Within optB88-vdW on rev-vdW-DF2 geometries, an ordered monolayer of the thiol C11H25NS (R-SH → RS* + H*, R = 11-aminoundecyl, H* on a surface anion) on clean (111) facet of Cu$_2$O (Γ = 4.84 molecules nm⁻², 3/cell) (remark: this kind of calculation missed its lab check; such changes were mostly too negative; a non-stoichiometric surface may be more stable; the molecules pull a cation off the surface, and may etch it) is found to have a vacuum level shift ΔE$_{vac}$ on coating, excluding band bending of -1.59 eV.
Within rev-vdW-DF2, an ordered monolayer of the phosphonic acid C12H27O3P (R-PO(OH)2 → RPO3H* + ½ H2, R = dodecyl) on bare Ta(110) (4.35 molecules per nm², 1 per cell) (remark: this kind of calculation missed its lab check; such changes were mostly too negative) is found to have a ΔWF upon coating of -2.46 eV.